compound; space group; system; method; result; measured
Y6Bi2Se5S7; Pm; -; r2SCAN+D4; "density 4.67 g/cm³; energy above competing phases 61 meV/atom"; -
Tc3Nb3Na2Te6; P-6, #174; -; r2SCAN+rVV10; "density 6.69 g/cm³; energy above competing phases -15 meV/atom; cohesive energy 4.70 eV/atom"; -
Mn2RbAsPo; I4mm, #107; -; r2SCAN; "density 5.50 g/cm³; cohesive energy 3.12 eV/atom"; -
BaMo3O3N2; Pmna; -; r2SCAN; "density 7.43 g/cm³; energy above competing phases 40 meV/atom; cohesive energy 5.78 eV/atom; states at Fermi level 0.31 per eV per atom"; -
Ac3Fr2SbPo4; R-3m, #166; -; r2SCAN+rVV10; "density 7.40 g/cm³; energy above competing phases 3 meV/atom"; -
Ba3Ni2Tc2O12; P-4m2; -; r2SCAN+U; density 6.09 g/cm³; -
TmNd3O6; P3m1, #156; -; r2SCAN; "density 7.83 g/cm³; energy above competing phases 46 meV/atom"; -
Al3Pd2La; C2/m, #12; -; r2SCAN; "density 6.28 g/cm³; energy above competing phases 46 meV/atom; cohesive energy 4.65 eV/atom; states at Fermi level 0.45 per eV per atom"; -
open-framework Si (Si24); -; -; r2SCAN+rVV10; "density 2.16 g/cm³; energy above competing phases 119 meV/atom; cohesive energy 4.70 eV/atom"; "density 2.163 g/cm³ (Si24); Si (diamond, Fd-3m): cohesive energy 456 kJ/mol"
Au3Pd7Ac2; R3m, #160; spin polarisation off; r2SCAN+rVV10; "density 13.05 g/cm³; cohesive energy 4.79 eV/atom; states at Fermi level 0.552 per eV per atom"; -
Rh8Ru; I4/mmm, #139; -; r2SCAN; "density 12.45 g/cm³; energy above competing phases -2 meV/atom; cohesive energy 5.52 eV/atom; states at Fermi level 1.02 per eV per atom"; -
δ-PbCsI3; Pnma, #62; -; r2SCAN+rVV10; "density 5.39 g/cm³; cohesive energy 2.84 eV/atom"; -